Computed values

When melt-quenched amorphous C:H (19 at.% H, 2.819 g/cc) is calculated with r2SCAN+rVV10 (remark: a learned potential made the glass), the E is 553.199 GPa, the CN_avg is 3.627, the mean nearest-neighbour bond distance is 1.504 Å, the formation energy E_f is 0.430 eV/atom and the pressure is 18.280 GPa.

When melt-quenched amorphous SiC₀.₄₉₃ (2.376 g/cc) is calculated with r2SCAN+rVV10 (remark: a learned potential made the glass), the E is 153.703 GPa, the mean nearest-neighbour bond distance is 2.089 Å, the formation energy E_f is 0.293 eV/atom and the pressure is -6.388 GPa.

When melt-quenched amorphous B₀.₃₉₁C₀.₃₃₃N₀.₂₇₅:H (31 at.% H, 2.721 g/cc) is calculated with r2SCAN+rVV10 (remark: a learned potential made the glass), the E is 407.786 GPa, the CN_avg is 3.879, the mean nearest-neighbour bond distance is 1.541 Å, the formation energy E_f is -0.060 eV/atom and the pressure is 32.994 GPa.

We ran r2SCAN+rVV10 on melt-quenched amorphous silicon-carbon-oxygen (75 at.% Si, 17 at.% C and 8 at.% O, 2.451 g/cc) (remark: a learned potential made the glass) and found that its E is 143.138 GPa, its mean nearest-neighbour bond distance is 2.154 Å, its formation energy E_f is -0.096 eV/atom and its pressure is -3.016 GPa.

We ran r2SCAN+rVV10 on melt-quenched amorphous Si:H (43 at.% H, 1.706 g/cc) (remark: a learned potential made the glass) and found that its E is 43.653 GPa, its CN_avg is 3.982, its mean nearest-neighbour bond distance is 2.352 Å, its formation energy E_f is 0.158 eV/atom and its pressure is 0.028 GPa.

We ran r2SCAN+rVV10 on melt-quenched amorphous C:H (43 at.% H, 2.481 g/cc) (remark: a learned potential made the glass) and found that its E is 411.093 GPa, its CN_avg is 3.811, its mean nearest-neighbour bond distance is 1.501 Å, its formation energy E_f is 0.231 eV/atom and its pressure is 30.814 GPa.

We ran r2SCAN+rVV10 on melt-quenched amorphous B₀.₆₁₄N₀.₃₈₆:H (17 at.% H, 2.584 g/cc) (remark: a learned potential made the glass) and found that its E is 375.691 GPa, its CN_avg is 4.080, its mean nearest-neighbour bond distance is 1.605 Å, its formation energy E_f is -0.519 eV/atom and its pressure is 6.301 GPa.

We ran r2SCAN+rVV10 on melt-quenched amorphous Si₀.₀₆₇C₀.₉₃₃:H (11 at.% H, 2.085 g/cc) (remark: a learned potential made the glass) and found that its E is 196.344 GPa, its CN_avg is 3.194, its mean nearest-neighbour bond distance is 1.516 Å, its formation energy E_f is 0.463 eV/atom and its pressure is 0.956 GPa.